Compound, Space group, Functional, Result, experiment
BiLa2PtSb, "R3m, no. 160", r2SCAN+D4, crystallographic density D_x 9.00 g cm⁻³; energy relative to competing phases 23 meV atom⁻¹; N(E_F) 0.16 per eV per atom, -
BeTe, "P4_2/mnm, no. 136", r2SCAN+rVV10, crystallographic density D_x 4.83 g cm⁻³; E_coh per atom 3.58 eV per atom, "BeTe (F-43m): cohesive energy 3.43 eV per atom (heats of formation); BeTe (zincblende, F-43m): density 5.09 g/cm³ (calculated (X-ray) density)"